Relaxed structures from a DFT study of S on C's site at the perfect screw dislocation in SiC (F-43m)

They can include metastable forms and reference structures, such as a clean host or a free molecule. Learned potentials proposed many of the starting structures, and made any amorphous part.

The defect in the dipole's cell (C287SSi288), relaxed in r2SCAN:
576
Lattice="16.3671 -15.1168 1.5399 15.8743 15.1168 -1.5401 0 0 12.3218" pbc="T T T"
Si 23.148 7.871 -0.745
C 10.644 7.19 -0.566
C 21.357 7.274 -0.589
Si 10.645 5.306 -0.518
Si 12.425 7.83 -0.463
Si 19.551 10.421 -0.458
C 14.234 4.709 -0.383
C 19.578 4.759 -0.439
Si 16.009 5.356 -0.378
C 16 7.243 -0.41
Si 17.778 7.889 -0.439
C 12.421 9.715 -0.433
C 17.77 9.777 -0.397
Si 14.195 10.363 -0.364
Si 14.261 2.822 -0.274
C 14.175 12.248 -0.253
Si 15.939 12.903 -0.221
C 10.921 -0.39 0.048
Si 31.343 0.291 0.02
Si 23.101 0.421 -0.032
C 15.883 14.789 -0.026
Si 4.425 0.363 0.069
C 19.779 -2.796 0.311
Si 10.875 -2.277 0.297
C 4.376 2.245 0.3
Si 27.679 2.778 0.328
Si 21.554 -2.147 0.369
C 25.903 2.117 0.414
C 9.126 -2.99 0.525
Si 6.151 2.865 0.507
Si 9.09 -4.817 0.604
C 6.147 4.754 0.585
C 23.407 -5.344 0.671
Si 24.057 5.348 0.697
C 24.058 7.233 0.742
C 7.281 -5.362 0.844
Si 7.943 5.34 0.817
C 7.95 7.23 0.774
Si 25.194 -4.741 0.912
C 22.256 4.784 0.922
Si 9.743 7.83 0.93
C 25.17 -2.818 0.991
Si 22.254 2.925 0.997
Si 20.46 7.905 0.989
C 20.458 9.795 1.037
Si 5.422 -2.141 1.145
C 8.27 -0.461 1.122
C 9.804 2.147 1.073
C 11.552 4.686 1.066
Si 13.331 5.327 1.132
Si 18.683 5.382 1.11
C 13.323 7.214 1.095
C 18.677 7.268 1.084
Si 15.101 7.859 1.131
Si 11.521 10.344 1.092
C 3.65 -2.804 1.203
Si 26.958 -2.252 1.214
C 20.49 2.252 1.212
Si 11.575 2.798 1.176
C 16.907 4.736 1.172
C 15.09 9.746 1.168
Si 16.866 10.394 1.17
C 15.162 2.195 1.303
Si 16.928 2.85 1.279
C 16.838 12.279 1.284
Si 20.485 0.363 1.449
C 26.853 -0.374 1.456
C 18.75 -0.291 1.533
Si 9.947 0.268 1.462
Si 15.222 0.31 1.509
Si 28.656 0.277 1.545
C 5.318 -0.259 1.578
C 13.471 -0.347 1.555
Si 1.758 0.322 1.553
Si 13.512 -2.226 1.748
C 15.409 -12.935 1.752
Si 17.186 -12.313 1.785
C 17.084 -2.831 1.769
Si 18.85 -2.169 1.787
C 28.601 2.161 1.809
Si 3.484 2.866 1.845
C 17.169 -10.409 1.9
Si 13.559 -9.804 1.93
Si 18.948 -9.747 1.947
C 15.328 -5.339 1.897
Si 17.119 -4.703 1.896
C 11.752 -2.886 1.853
C 11.787 -10.442 1.985
C 13.527 -7.909 1.975
C 18.962 -7.849 1.993
C 20.719 -5.314 2.022
Si 11.752 -4.765 1.964
Si 8.179 -2.249 2.012
Si 9.971 -7.281 2.125
Si 20.754 -7.201 2.082
C 9.981 -5.405 2.125
C 22.511 -2.789 2.053
Si 6.998 0.443 2.109
C 7.055 2.308 2.099
Si 24.977 2.805 2.098
Si 15.191 -7.152 2.175
Si 22.511 -4.689 2.152
C 24.975 4.696 2.164
Si 23.15 7.88 2.336
Si 6.374 -4.696 2.446
C 8.86 4.698 2.43
C 26.11 -5.407 2.469
C 6.384 -2.796 2.541
Si 23.117 0.446 2.485
C 23.172 2.309 2.495
Si 8.862 2.805 2.496
Si 21.359 5.394 2.504
C 10.64 7.207 2.515
C 21.359 7.276 2.495
Si 24.306 -2.245 2.581
C 19.58 4.761 2.643
Si 10.647 5.317 2.563
Si 12.423 7.837 2.617
Si 17.777 7.886 2.641
C 12.414 9.724 2.647
Si 19.549 10.415 2.621
C 27.877 -2.888 2.738
Si 19.594 2.877 2.75
C 14.23 4.704 2.697
Si 16.007 5.353 2.703
C 15.999 7.24 2.67
C 17.769 9.773 2.682
Si 14.191 10.368 2.716
Si 2.73 -2.183 2.809
Si 29.642 -2.238 2.843
C 12.479 2.163 2.779
C 17.828 2.227 2.839
Si 14.253 2.815 2.807
C 14.166 12.255 2.828
Si 15.933 12.907 2.86
C 29.595 -0.352 3.034
C 21.437 -0.256 3.013
Si 12.532 0.282 3.045
Si 17.871 0.341 3.041
C 10.729 -0.374 3.133
C 2.633 -0.301 3.061
C 16.124 -0.318 3.076
Si 26.068 0.268 3.129
Si 31.347 0.302 3.08
Si 4.368 0.354 3.143
C 15.869 14.795 3.057
C 18.085 -12.906 3.3
Si 14.5 -12.311 3.325
C 14.414 -2.85 3.307
Si 16.182 -2.199 3.275
C 14.476 -10.414 3.435
Si 16.252 -9.775 3.442
Si 14.421 -4.72 3.442
C 19.772 -2.8 3.39
Si 10.831 -2.249 3.378
Si 21.545 -2.136 3.448
C 4.374 2.247 3.382
Si 27.693 2.796 3.415
C 19.833 -10.362 3.492
C 16.25 -7.878 3.493
Si 12.634 -7.275 3.542
Si 18.038 -7.219 3.508
C 12.657 -5.393 3.49
C 18.019 -5.337 3.452
Si 19.808 -4.687 3.516
C 24.392 -0.46 3.47
C 25.924 2.146 3.517
Si 10.885 -9.808 3.574
Si 21.618 -9.732 3.633
C 10.871 -7.924 3.626
C 21.623 -7.848 3.648
C 9.043 -2.818 3.602
Si 6.14 2.921 3.597
Si 9.061 -4.74 3.682
C 6.142 4.782 3.673
Si 23.415 -7.247 3.803
C 23.412 -5.363 3.752
Si 24.051 5.342 3.776
C 24.053 7.23 3.821
C 7.276 -5.345 3.926
Si 7.945 5.346 3.901
C 7.95 7.233 3.858
Si 25.222 -4.817 3.99
C 22.259 4.755 4.009
Si 9.743 7.831 4.029
C 25.251 -2.989 4.067
Si 22.265 2.87 4.087
C 11.546 4.677 4.146
Si 20.455 7.904 4.069
C 20.45 9.788 4.119
Si 5.425 -2.162 4.223
C 9.785 2.119 4.176
Si 13.329 5.323 4.212
Si 18.68 5.381 4.191
C 13.322 7.212 4.173
C 18.674 7.266 4.165
Si 15.101 7.859 4.21
C 15.091 9.746 4.246
Si 11.519 10.34 4.185
Si 16.867 10.395 4.248
C 3.651 -2.815 4.281
Si 27 -2.28 4.294
C 20.492 2.249 4.292
Si 11.565 2.783 4.264
C 16.906 4.736 4.252
C 15.162 2.196 4.381
Si 16.927 2.85 4.358
C 16.841 12.283 4.36
C 27.045 -0.391 4.541
Si 20.541 0.37 4.522
C 5.261 -0.294 4.635
C 13.467 -0.346 4.604
C 18.78 -0.285 4.609
Si 1.753 0.332 4.641
Si 15.218 0.31 4.571
Si 28.74 0.277 4.628
Si 6.98 0.416 4.622
Si 9.9 0.242 4.72
C 15.412 -12.926 4.826
Si 13.505 -2.226 4.821
Si 17.178 -12.276 4.856
C 11.747 -2.889 4.912
C 17.086 -2.828 4.85
Si 18.854 -2.166 4.865
C 28.621 2.164 4.889
Si 3.478 2.871 4.925
C 17.157 -10.385 4.961
Si 13.568 -9.789 5.008
Si 18.933 -9.738 5.022
C 13.561 -7.901 5.046
Si 15.334 -7.245 5.034
C 15.337 -5.363 4.972
Si 11.749 -4.766 5.033
Si 17.112 -4.71 4.972
C 11.795 -10.432 5.069
C 18.93 -7.852 5.05
Si 20.714 -7.213 5.15
C 20.704 -5.329 5.096
C 22.489 -2.822 5.111
C 24.384 -0.47 5.145
Si 9.965 -7.284 5.193
C 9.976 -5.406 5.175
Si 22.493 -4.708 5.22
C 7.044 2.239 5.156
Si 24.958 2.8 5.18
C 24.966 4.694 5.245
Si 8.171 -2.3 5.269
Si 23.145 7.871 5.416
Si 6.362 -4.709 5.536
Si 24.296 -2.3 5.485
C 8.852 4.69 5.508
C 26.107 -5.407 5.581
C 6.365 -2.823 5.645
C 8.262 -0.47 5.608
C 23.162 2.241 5.597
Si 8.842 2.797 5.574
Si 10.646 5.306 5.643
Si 21.355 5.395 5.575
C 10.645 7.19 5.594
C 21.354 7.274 5.572
C 19.578 4.759 5.722
Si 12.426 7.83 5.698
Si 17.778 7.889 5.722
C 12.421 9.715 5.727
Si 19.551 10.422 5.702
C 27.873 -2.894 5.842
Si 19.591 2.874 5.827
C 14.234 4.709 5.778
Si 16.009 5.357 5.783
C 16 7.244 5.751
C 17.77 9.777 5.763
Si 14.195 10.363 5.796
Si 2.735 -2.176 5.886
Si 29.637 -2.241 5.935
C 12.496 2.169 5.861
C 17.825 2.226 5.918
Si 14.261 2.823 5.887
C 14.175 12.249 5.907
Si 15.939 12.904 5.938
Si 26.021 0.242 6.03
C 29.593 -0.355 6.146
C 2.663 -0.293 6.141
C 21.379 -0.291 6.117
Si 12.614 0.285 6.123
Si 17.868 0.34 6.11
Si 23.099 0.418 6.129
C 15.883 14.79 6.132
C 10.92 -0.388 6.209
C 16.11 -0.318 6.152
Si 31.343 0.301 6.178
Si 4.425 0.364 6.229
C 18.078 -12.895 6.373
Si 14.511 -12.299 6.403
C 14.406 -2.854 6.382
Si 16.173 -2.203 6.351
C 14.483 -10.411 6.513
Si 16.257 -9.769 6.509
C 16.252 -7.878 6.543
C 18.018 -5.342 6.531
Si 14.429 -4.736 6.495
C 19.771 -2.811 6.472
Si 10.873 -2.275 6.458
Si 21.545 -2.157 6.529
C 4.377 2.247 6.459
Si 27.683 2.781 6.485
C 19.83 -10.357 6.572
Si 12.652 -7.278 6.597
Si 18.034 -7.225 6.573
C 12.653 -5.391 6.567
Si 19.8 -4.698 6.593
C 25.905 2.118 6.574
Si 10.882 -9.802 6.651
Si 21.613 -9.722 6.721
C 10.871 -7.911 6.701
C 21.614 -7.84 6.724
C 9.124 -2.989 6.687
Si 6.151 2.866 6.666
C 6.147 4.753 6.744
C 23.404 -5.346 6.831
Si 9.087 -4.816 6.765
Si 23.41 -7.239 6.881
Si 24.055 5.347 6.857
C 7.951 7.229 6.931
C 24.055 7.233 6.902
C 7.279 -5.362 7.006
Si 7.943 5.34 6.977
Si 25.19 -4.743 7.073
C 22.255 4.783 7.083
Si 9.744 7.829 7.089
C 25.168 -2.819 7.152
C 9.804 2.147 7.234
Si 22.254 2.924 7.158
C 11.552 4.687 7.227
C 18.677 7.269 7.245
Si 20.459 7.906 7.15
C 20.457 9.795 7.198
Si 5.422 -2.141 7.305
C 8.27 -0.46 7.283
Si 11.575 2.799 7.338
C 16.907 4.737 7.333
Si 13.331 5.327 7.293
Si 18.683 5.382 7.271
C 13.323 7.214 7.256
Si 15.101 7.859 7.292
C 15.091 9.745 7.328
Si 11.521 10.342 7.252
Si 16.866 10.394 7.33
C 3.65 -2.803 7.363
Si 26.957 -2.252 7.374
C 20.49 2.25 7.372
Si 16.928 2.85 7.44
C 16.838 12.279 7.444
C 15.162 2.196 7.464
C 26.852 -0.376 7.617
Si 9.946 0.269 7.623
Si 20.484 0.36 7.609
C 5.318 -0.258 7.739
C 13.47 -0.343 7.715
C 18.749 -0.292 7.693
Si 1.758 0.325 7.706
Si 15.222 0.311 7.669
Si 28.656 0.276 7.704
C 15.412 -12.926 7.909
Si 17.178 -12.275 7.929
C 17.082 -2.832 7.927
Si 13.511 -2.223 7.903
Si 18.848 -2.173 7.944
C 17.158 -10.384 8.04
C 15.333 -5.365 8.04
Si 17.109 -4.711 8.037
C 11.751 -2.883 8.013
C 28.601 2.16 7.97
Si 3.484 2.868 8.001
C 11.789 -10.441 8.144
Si 13.567 -9.795 8.072
Si 18.933 -9.735 8.104
C 13.56 -7.907 8.114
C 18.931 -7.847 8.129
Si 15.332 -7.249 8.053
Si 11.75 -4.764 8.117
Si 20.717 -7.205 8.223
C 20.71 -5.318 8.178
C 22.508 -2.793 8.213
Si 8.179 -2.248 8.173
Si 9.967 -7.281 8.281
C 9.978 -5.405 8.284
Si 22.502 -4.693 8.309
Si 6.998 0.444 8.269
C 7.055 2.308 8.259
Si 24.977 2.804 8.257
C 24.976 4.695 8.324
Si 23.15 7.88 8.496
C 26.11 -5.408 8.629
Si 6.373 -4.695 8.608
Si 23.116 0.445 8.645
C 8.86 4.699 8.59
C 6.383 -2.795 8.703
Si 24.303 -2.248 8.741
C 23.172 2.308 8.655
Si 8.862 2.805 8.656
Si 10.647 5.317 8.723
Si 21.36 5.393 8.664
C 10.64 7.207 8.675
C 21.359 7.276 8.657
C 19.58 4.761 8.804
C 15.999 7.24 8.831
Si 12.423 7.837 8.778
Si 17.777 7.887 8.802
C 12.414 9.723 8.807
C 17.769 9.773 8.844
Si 19.549 10.416 8.782
C 27.876 -2.89 8.898
C 12.479 2.163 8.94
Si 19.594 2.877 8.91
C 14.23 4.704 8.859
Si 16.007 5.354 8.864
Si 14.191 10.366 8.877
Si 2.73 -2.182 8.968
Si 29.641 -2.241 9.003
C 17.828 2.227 9
Si 14.253 2.816 8.968
C 14.166 12.253 8.988
Si 15.933 12.904 9.02
C 29.593 -0.356 9.194
C 2.632 -0.299 9.218
C 16.125 -0.317 9.237
C 21.437 -0.256 9.174
Si 12.532 0.283 9.206
Si 17.871 0.341 9.2
Si 31.346 0.293 9.237
C 15.869 14.791 9.217
C 10.729 -0.373 9.294
Si 26.067 0.265 9.288
Si 4.367 0.354 9.302
C 18.084 -12.904 9.443
Si 16.182 -2.199 9.429
Si 14.501 -12.312 9.478
C 14.414 -2.85 9.458
Si 10.831 -2.249 9.538
C 4.374 2.248 9.54
C 14.477 -10.415 9.591
C 19.834 -10.361 9.65
Si 16.252 -9.776 9.575
C 16.251 -7.878 9.592
Si 18.038 -7.219 9.641
C 12.657 -5.395 9.642
C 18.019 -5.337 9.609
Si 14.42 -4.722 9.551
C 19.771 -2.799 9.55
Si 21.544 -2.135 9.607
C 24.39 -0.461 9.63
Si 27.691 2.792 9.572
Si 10.886 -9.81 9.728
Si 12.635 -7.278 9.651
Si 19.807 -4.686 9.669
C 25.923 2.144 9.677
Si 21.619 -9.731 9.788
C 10.872 -7.925 9.776
C 21.625 -7.847 9.791
Si 9.061 -4.74 9.841
C 9.043 -2.818 9.763
Si 6.14 2.921 9.756
C 6.143 4.783 9.832
C 23.412 -5.363 9.91
Si 24.053 5.342 9.936
Si 23.417 -7.246 9.956
C 7.951 7.234 10.015
C 24.057 7.23 9.98
C 7.276 -5.345 10.087
Si 25.222 -4.818 10.15
Si 7.947 5.346 10.06
C 25.25 -2.991 10.227
Si 22.265 2.87 10.248
C 22.261 4.755 10.17
Si 9.744 7.831 10.188
Si 20.456 7.904 10.231
C 9.785 2.119 10.337
C 11.546 4.677 10.307
C 13.321 7.212 10.334
C 18.675 7.266 10.326
C 20.451 9.788 10.28
Si 11.52 10.339 10.346
C 3.65 -2.814 10.442
Si 5.424 -2.162 10.384
Si 11.565 2.783 10.425
C 16.906 4.736 10.413
Si 13.328 5.323 10.373
Si 18.681 5.381 10.352
Si 15.1 7.858 10.371
C 15.091 9.746 10.407
Si 16.867 10.395 10.409
Si 26.999 -2.284 10.454
C 15.162 2.195 10.542
C 20.493 2.25 10.453
Si 16.927 2.85 10.519
C 16.841 12.282 10.522
C 27.041 -0.396 10.701
Si 15.218 0.309 10.732
Si 20.542 0.371 10.682
C 5.26 -0.294 10.795
C 13.469 -0.35 10.765
C 18.78 -0.283 10.77
Si 1.756 0.323 10.802
Si 28.735 0.266 10.787
Si 6.98 0.416 10.783
Si 15.195 -7.151 10.914
Si 9.9 0.242 10.881
C 15.411 -12.935 10.983
Si 17.186 -12.31 10.997
C 17.087 -2.826 11.01
Si 13.507 -2.231 10.976
Si 18.856 -2.161 11.023
C 28.61 2.151 11.049
C 17.17 -10.412 11.099
Si 13.565 -9.8 11.148
C 15.328 -5.333 11.112
Si 17.118 -4.701 11.114
C 11.749 -2.892 11.071
Si 3.482 2.863 11.086
C 11.796 -10.434 11.227
Si 18.949 -9.747 11.181
C 13.535 -7.905 11.189
C 18.958 -7.853 11.19
Si 11.751 -4.768 11.186
Si 9.969 -7.284 11.347
Si 20.753 -7.207 11.295
C 9.979 -5.407 11.334
C 20.712 -5.322 11.254
C 22.492 -2.819 11.272
C 24.384 -0.469 11.304
C 7.043 2.24 11.317
Si 24.958 2.8 11.34
Si 22.502 -4.703 11.379
Si 8.172 -2.3 11.43
C 24.969 4.696 11.406
Si 24.299 -2.299 11.646
C 26.108 -5.407 11.742
Si 6.363 -4.709 11.697
Si 8.842 2.797 11.735
C 8.851 4.691 11.67
Si 21.356 5.395 11.736
C 6.365 -2.823 11.806
C 8.262 -0.47 11.769
C 23.163 2.244 11.758
C 27.873 -2.896 12.002
Si 2.735 -2.177 12.049
C 12.497 2.166 12.021
Si 19.592 2.875 11.988
Si 29.637 -2.244 12.096
C 17.825 2.226 12.079
Si 26.021 0.241 12.191
C 29.592 -0.359 12.307
C 2.663 -0.294 12.305
C 16.111 -0.32 12.313
C 21.382 -0.286 12.278
Si 12.615 0.282 12.283
Si 17.868 0.341 12.271
C 18.08 -12.904 12.533
C 14.407 -2.857 12.544
Si 16.175 -2.204 12.512
Si 14.496 -12.339 12.562
C 14.458 -10.438 12.673
C 19.834 -10.36 12.733
Si 16.262 -10.071 12.662
S 16.248 -7.873 12.705
Si 18.323 -7.123 12.742
C 12.653 -5.391 12.727
C 18.037 -5.309 12.694
Si 14.42 -4.732 12.656
Si 10.884 -9.802 12.811
Si 12.645 -7.271 12.759
Si 19.833 -4.669 12.756
Si 21.622 -9.723 12.883
C 10.874 -7.911 12.86
C 21.624 -7.838 12.886
Si 23.42 -7.237 13.043
